Simulation summary

AM05 run on Ti3C2Ge (#194), under biaxial strain of -1.6% in the (0001) plane finished: mean density of states in a window of roughly ±0.4 eV centred on E_F = 0.317 states/eV per atom
EAM (force field) run on MgZr3 (#187) (remark: without LO-TO splitting) finished: highest phonon wavenumber at q = 0 (without LO–TO splitting) = 291 cm-1
DFT-r2SCAN run on CdCN2 (#166), uniaxial [1-100] strain of +1.5% finished: strain energy per atom = 0.655 meV/atom, σ_uniaxial (tensile > 0) = 1.207 GPa
MACE-MPA-0 (machine-learned potential) run on NiMgGe (#129) finished: ΔH_f = -0.35 eV/atom